Q: What does DFT-PBEsol give for tetragonal ordered Hf₀.₅Ti₀.₅N (No. 123) (under uniaxial strain of -0.8% in the [110] direction)?
A: The strain averaged over the two transverse directions is 0.118 %.